α-quartz SiO2(0001) with 9.7 geminal silanols per nm², O atom (bonded to Mo) of intact adsorbed MoOCl4, coverage 0.70 per nm² by r2SCAN ΔSCF on r2SCAN+rVV10 geometries (remark: its lab check passed, but had no case like this) → O 1s XPS shift due to initial-state effects, measured from the substrate's own peak 1.86 eV
(0001) face of wurtzite-structure ZnO after hydroxylation, carrying 5.6 OH bridges per nm², O atom (bonded to Mo) of intact adsorbed MoO2Cl2, coverage = 0.92/nm2 by r2SCAN ΔSCF on r2SCAN+rVV10 geometries (remark: not checked against measurements; the slab has an unscreened polarization field; partly dissociated, with a bond stretched by over 18%; a bond of the surface opens) → O 1s CLS in the initial-state approximation, relative to O bonded to Mo in isolated MoO$_{2}$Cl$_{2}$ molecules -2.66 eV
(111)-oriented TiN with O on every N site of the next growth layer and H attached to one of every three such O atoms, O atom (bonded to Ru) of intact adsorbed RuO4, coverage = 1.08/nm2 by r2SCAN ΔSCF on r2SCAN+rVV10 geometries (remark: not checked against measurements; an idealized termination; partly dissociated, with a bond stretched by over 18%; a bond of the surface opens) → initial-state term of ΔE$_{B}$(O 1s) relative to O attached to Ru in RuO$_{4}$ gas, after adding the work function Φ of the adsorbate-free surface -2.25 eV
non-crystalline HfO$_{2}$ carrying 6.7 OH per nm² of surface, surface O atom (bonded to Hf, and to Mo of the adsorbate; 0.8 Å below the adsorbate-free surface's top heavy atom) beside intact adsorbed MoF6, coverage = 0.84/nm2 by r2SCAN ΔSCF on r2SCAN+rVV10 geometries (remark: its lab check passed, but had no case like this; one small patch, and a learned potential made the glass; partly dissociated, with a bond stretched by over 18%; a bond of the surface opens) → O 1s XPS shift due to initial-state effects, measured from the substrate's own peak 1.81 eV
Si2N2O in Cmc21, Bi on Si's site, charge +1, atom: O with 1 Si at 1.66 Å and 1 Bi at 1.99 Å, 2.0 Å from the defect by r2SCAN ΔSCF (remark: such values missed their lab check) → O 1s BE shift due to initial-state effects, relative to the perfect lattice 1.57 eV
HfSiO4 on Si(001), O atom (bonded to 2 Si at 1.64 to 1.65 Å with an angle of 141°; 4.1 Å from the defect's centre; 0.1 Å into the Si from the interface) at a Si dangling bond (backed by three Si) (charge 0; spin moment 1 μB; 0.7 Å into the Si from the interface) in a stack by PBEsol ΔSCF on HSE06 geometries (remark: atoms' shifts narrowly missed their lab check; one small model of the interface; includes this model's interface dipole) → O 1s core-level shift in the initial-state approximation, relative to the average for atoms inside the amorphous HfSiO$_{4}$ in the absence of the defect 0.19 eV, final-state relaxation component of the oxygen 1s photoemission shift from the average line inside the amorphous HfSiO$_{4}$ before the defect is introduced -0.58 eV
hydroxylated hexagonal La2O3(0001), with 10.0 OH per nm², O atom (in ClMoO2; bonded to Mo) of the adsorbed product of the step O-H* + MoO2Cl2 → O-MoO2Cl* + HCl, coverage 0.83 per nm² by r2SCAN ΔSCF on r2SCAN+rVV10 geometries (remark: its lab check passed, but had no case like this; one of several forms of this termination; the surface is metastable, as it has a lower form; the substrate's O line converged slowly; the product may have lower forms) → O 1s XPS shift due to initial-state effects, measured from the substrate's own peak 2.28 eV
hydroxylated alpha-phase Al$_{2}$O$_{3}$ (0001) with 15.3 × 10¹⁴ bridging OH groups per cm², O atom (in Cl3MoO; bonded to Mo) of the adsorbed product of the step O-H* + MoOCl4 → O-MoOCl3* + HCl, coverage = 0.73/nm2 by r2SCAN ΔSCF on r2SCAN+rVV10 geometries (remark: not checked against measurements; the product may have lower forms) → O 1s CLS in the initial-state approximation, relative to O bonded to Mo in isolated MoOCl$_{4}$ molecules -2.89 eV
SiO2 on Si(001) under 1.5% biaxial tension, O atom (bonded to 2 Si at 1.63 to 1.65 Å with an angle of 132°; 3.1 Å from the defect's centre; 1.4 Å into the amorphous SiO2 from the interface) at a Si dangling bond (backed by three Si, a centre of the Pb family) (charge 0; spin moment 1 μB; 0.9 Å into the Si from the interface) in a stack by PBEsol ΔSCF on HSE06 geometries (remark: atoms' shifts narrowly missed their lab check; one small model of the interface) → O 1s chemical shift due to initial-state effects, relative to the same atom in the defect-free system -0.01 eV, final-state component of the O 1s CLS vs. the same atom in the defect-free cell -0.04 eV
bare MgO(100), surface O atom (bonded to 4 Mg, and to W of the adsorbate; 0.5 Å above the adsorbate-free surface's top heavy atom) beside intact adsorbed WF6, coverage 0.71 per nm² by r2SCAN ΔSCF on r2SCAN+rVV10 geometries (remark: its lab check passed, but had no case like this; a bond of the surface opens) → O 1s XPS shift due to initial-state effects, measured from the substrate's own peak 2.10 eV
bare GaN(10-10), O atom (in Cl2MoO2; bonded to Mo) of reacted MoO2Cl2 (split into ClMoO2 (on Ga and N) and Cl (on Ga)), coverage 1.01 per nm² by r2SCAN ΔSCF on r2SCAN+rVV10 geometries (remark: not checked against measurements; other products may be lower) → O 1s CLS in the initial-state approximation, relative to O bonded to Mo in isolated MoO$_{2}$Cl$_{2}$ molecules -0.44 eV
bare InP(110) surface, O atom (bonded to C, and to In of the surface) of intact adsorbed acetic acid, coverage = 0.68/nm2 by r2SCAN ΔSCF on r2SCAN+rVV10 geometries (remark: not checked against measurements) → O 1s CLS in the initial-state approximation, relative to O bonded to C in isolated AcOH molecules 1.61 eV
non-crystalline InGaZnO$_{4}$ carrying 6.9 OH per nm² of surface, surface O atom (bonded to Cl of the adsorbate; accepting an H bond from O; 1.5 Å above the adsorbate-free surface's top heavy atom) beside reacted ClF3 (split into ClF2O (with O from the slab, on In) and F (on In)), coverage = 0.86/nm2 by r2SCAN ΔSCF on r2SCAN+rVV10 geometries (remark: its lab check passed, but had no case like this; one small patch, and a learned potential made the glass; the surface is metastable, as it has a lower form; other products may be lower) → O 1s XPS shift due to initial-state effects, measured from the substrate's own peak 1.70 eV
Si-face 4H-SiC(0001) with 1 ML of H in on-top sites, O atom (in HO2; bonded to H and O) of reacted O3 (split into OH (with H from the slab, on Si) and HO2 (with H from the slab, on Si)), coverage = 1.02/nm2 by r2SCAN ΔSCF on r2SCAN+rVV10 geometries (remark: not checked against measurements; other products may be lower) → initial-state contribution to the O 1s core-level shift relative to O bonded to O in gas-phase O$_{3}$ -0.76 eV
distorted form of the adsorbate-free c-TaN(100) surface, O atom (bonded to C; one of 2 alike) of intact adsorbed Mo(CO)6, coverage = 0.65/nm2 by r2SCAN ΔSCF on r2SCAN+rVV10 geometries (remark: not checked against measurements; the thin slab distorts; the surface is metastable, as it has a lower form; the slab is probably too thin, so it may be 0.4 eV off) → initial-state part of the O 1s shift (relative to O bonded to C in gaseous hexacarbonylmolybdenum, after adding the adsorbate-free surface's work function) -1.36 eV
H-terminated Si(110) (one H per top-layer Si atom), O atom (in ClMoO2; bonded to Mo; one of 2 alike) of the adsorbed product of the step Si-H* + MoO2Cl2 → Si-MoO2Cl* + HCl, coverage = 0.80/nm2 by r2SCAN ΔSCF on r2SCAN+rVV10 geometries (remark: not checked against measurements; the product may have lower forms) → O 1s CLS in the initial-state approximation, relative to O bonded to Mo in isolated MoO$_{2}$Cl$_{2}$ molecules -0.76 eV